{"compound": "NbV3Te8", "space_group": "R-3m", "method": "rVV10", "frequency of the lowest Γ-point optical mode (negative values denote imaginary frequencies) [1/cm]": -73.21}
{"compound": "PdRh2Mg6", "space_group": "P-3m1", "method": "PBEsol", "frequency of the lowest Γ-point optical mode (negative values denote imaginary frequencies) [1/cm]": 80.91}
{"compound": "In6PSb5", "space_group": "C2/m", "method": "MACE-MPA-0 (machine-learned potential)", "frequency of the lowest Γ-point optical mode (negative values denote imaginary frequencies) [1/cm]": 27.78}
{"compound": "CoLa2Si", "space_group": "R3m", "method": "SevenNet-l3i5 (machine-learned potential)", "remark": "doubtful: it relaxed to a cell whose proportions differ from the given one's by over 8%", "frequency of the lowest Γ-point optical mode (negative values denote imaginary frequencies) [1/cm]": 68.36}
{"compound": "GdCuO2", "space_group": "R-3m", "method": "r²SCAN", "frequency of the lowest Γ-point optical mode (negative values denote imaginary frequencies) [1/cm]": 113.0}
{"compound": "TiHf2Si2", "space_group": "P4/mbm", "method": "PBEsol", "frequency of the lowest Γ-point optical mode (negative values denote imaginary frequencies) [1/cm]": 95.43}
{"compound": "Cd2Mg2KAs3", "space_group": "R-3m", "method": "PET-MAD-S 1.6 (machine-learned potential)", "frequency of the lowest Γ-point optical mode (negative values denote imaginary frequencies) [1/cm]": 47.43}
{"compound": "Cu4NiPt5", "space_group": "P4/mmm", "method": "MACE-MPA-0 (machine-learned potential)", "frequency of the lowest Γ-point optical mode (negative values denote imaginary frequencies) [1/cm]": 41.70}
{"compound": "Co2Fe2Mn3", "space_group": "R-3m", "method": "PBEsol", "frequency of the lowest Γ-point optical mode (negative values denote imaginary frequencies) [1/cm]": 88.06}
{"compound": "Cu3Ni2Pt", "space_group": "P3m1", "method": "EAM (force field)", "frequency of the lowest Γ-point optical mode (negative values denote imaginary frequencies) [1/cm]": 46.24}
{"compound": "Fe3As", "space_group": "P6_3/mmc", "method": "PBEsol", "frequency of the lowest Γ-point optical mode (negative values denote imaginary frequencies) [1/cm]": 99.42}
{"compound": "Al4PAs3", "space_group": "P3m1", "method": "PBEsol", "frequency of the lowest Γ-point optical mode (negative values denote imaginary frequencies) [1/cm]": 57.34}
{"compound": "WTa2O6", "space_group": "P4_2/mnm", "method": "PBEsol", "frequency of the lowest Γ-point optical mode (negative values denote imaginary frequencies) [1/cm]": 87.36}
{"compound": "Cd2MgSTe2", "space_group": "P3m1", "method": "PBEsol", "frequency of the lowest Γ-point optical mode (negative values denote imaginary frequencies) [1/cm]": 27.40}
{"compound": "Fr2Tl3I5", "space_group": "C2/m", "method": "PET-MAD-S 1.6 (machine-learned potential)", "frequency of the lowest Γ-point optical mode (negative values denote imaginary frequencies) [1/cm]": 16.85}
{"compound": "ZnPtSr", "space_group": "P4/nmm", "method": "PBEsol", "frequency of the lowest Γ-point optical mode (negative values denote imaginary frequencies) [1/cm]": 65.76}